{"formula": "alpha-As2Te3", "case": "point defect C_i", "xc": "r²SCAN+rVV10", "remark": "this charge state isn't settled", "r_min(C–As), charge state q = -2 [Å]": 1.94}